First-principles data

Formula	System	Method	Remark	Sb 3d binding energy minus that of antimony substituting for germanium in charge state +1 [eV]	Initial-state component of the Sb 3d XPS chemical shift, referenced to antimony substituting for germanium in the +1 charge state [eV]	Final-state contribution to the Sb 3d core-level shift relative to Sb on the Ge site in charge state +1 [eV]
germanium	nearest-neighbor Sb_{Ge}–Ga_{Ge} pair, at the measured lattice, charge 0, atom: Sb with 1 Ga at 2.61 Å and 3 Ge at 2.61 Å, part of the defect	r²SCAN ΔSCF	such values missed their lab check, which had only other elements; one k-point can split like atoms by about 0.3 eV	-0.47	-0.49	0.02